{"compound": "SnSi₅C₄Ge₂", "space_group": "No. 156", "system": "B_C (site 4 of 4), sublattice concentration 1/12", "method": "PBE", "average DOS within approximately ±0.4 eV of the Fermi level [states/eV per atom]": 0.141}